First-principles data

Calculations on the reaction CoCp(CO)2 → Co(C5H5)(CO)* + CO* (dissociative adsorption) on bare Pd(111) facet (1.05 nm² supercell) with transition-state theory on rev-vdW-DF2//r2SCAN+rVV10 (remark: r2SCAN+rVV10 missed its lab check on barriers; its electronic state is in doubt) yield a log10 of the rate coefficient in s⁻¹ for crossing the barrier out of the adsorbed state at 100 °C of 9.7, a log10 of the rate coefficient in s⁻¹ for crossing the barrier out of the adsorbed state at 200 °C of 10.4, a log10 of the rate coefficient in s⁻¹ for crossing the barrier out of the adsorbed state at 300 °C of 10.9 and a log10 of the rate coefficient in s⁻¹ for crossing the barrier out of the adsorbed state at 400 °C of 11.2.

With HSE06, we obtain for the N_S-F_S associate in molybdenite (MoS2) (P6_3/mmc) (2H polytype, at the measured lattice, charge 0, C3v symmetry, local vibrational mode: the highest of 3) a harmonic frequency ω of 622 1/cm.

Calculations on one impact of a neutral 25 eV Ar atom on clean Si(100)-p(2×2) with buckled dimers (incidence angle 55° to the normal, impact parameters 0.80 Å (Si, at the top) and 1.31 Å (Si, 1.4 Å below the top), 0 K, depth zero at the highest host atom, positive inward, negative outward) with r2SCAN molecular dynamics (remark: one trajectory, not a mean) yield a rise in potential energy 1.2 fs into the simulation of -0.02 eV, a rise in potential energy 7.1 fs into the simulation of 0.16 eV, a rise in potential energy 13.1 fs into the simulation of 1.02 eV, a rise in potential energy 19.2 fs into the simulation of 3.23 eV, a rise in potential energy 26 fs into the simulation of 6.99 eV and a rise in potential energy 34.2 fs into the simulation of 3.79 eV.

Calculations on the Zr_Al-Ca_Al associate in α-Al2O3 (charge +2, spin 1, about C1 symmetry, nucleus: Zr with 6 O at 2.00 to 2.10 Å, part of the defect, 5.35 Å from the atom with the most spin) with DD-PBE0 on HSE06 geometries yield a ⁹¹Zr quadrupole coupling constant C_Q of -27.7 MHz and a net spin within the atom's Voronoi cell of 0.000 electrons.

With LAK ΔSCF on r2SCAN geometries, we obtain for an In atom (with a share of the trapped electrons; neighbours O at 2.14, 2.15, 2.20 and 2.34 Å; nearest metal Ga at 2.69 Å; 1.87 Å from the defect) at an O vacancy with one H 3.2 Å away (charge -1; as H on metal; the missing O was bonded to 1 In, 1 Ga and 2 Zn; the metals nearest to the vacant site are Ga at 1.5 Å, In at 1.9 Å, Zn at 2.2 Å, In at 3.0 Å and In at 3.6 Å) in amorphous mixed oxide of indium, gallium and zinc in the atomic proportions 2:1:2 (remark: not checked against measurements; a learned potential made the glass; metals trap two of the electrons, and in HSE06 such forms are almost never as stable as charge +1; without the cell's charged background, about 0.2 eV higher per unit of positive charge) a core-electron binding energy shift ΔCEBE of In 3d from the In mean in the defect-free film of -0.23 eV.

With r2SCAN+rVV10, we obtain for an N atom (bonded to 2 C and Zr; accepting an H bond from O; one of 4 alike) of intact adsorbed Zr(NMe2)4 on 4H-SiC(0001), with one OH on each top Si atom (coverage 1.02 per nm²) (remark: an idealized termination; at best metastable, as a reacted form is lower) a distance from N to its nearest bonded C neighbour of 1.45 Å, a max. N-C bond distance of 1.46 Å, a N–Zr bond length of 2.13 Å, an accepted H-bond length (H···acceptor, O donor) of 1.66 Å and a height h above the top non-H atom of the adsorbate-free slab of 2.4 Å.

With r2SCAN on r2SCAN+rVV10 geometries, we obtain for a Mo atom (bonded to 6 F, and to O of the surface) of intact adsorbed MoF6 on hydroxylated monoclinic HfO2 (001) facet with 7.6 μ-OH groups per nm² (surface concentration Γ = 0.95 nm⁻²) (remark: at best metastable, as a reacted form is lower; less sure, as electrons probably drifted into a level that the hole pulls down) a Bader atomic charge q(Mo) in the core-hole final state, hole charge counted of 2.78 e and a core-hole-induced increase in the adsorbate's Bader electron count (overestimates CT) of 0.67.

With PW6B95-D3(BJ)//ωB97X-D3(BJ), we obtain for the gas-phase silylation Ir(hfac)(CO)2 + Si2H6 → Ir(SiH3)(CO)2 + SiH3OC(CF3)(CHC(CF3)(O)) (hfac: hexafluoroacetylacetonate) (remark: not checked against measurements) an enthalpy of the singlet transition state for step 2 of 2 relative to the separated reactants at 298 K of 53.9 kJ/mol.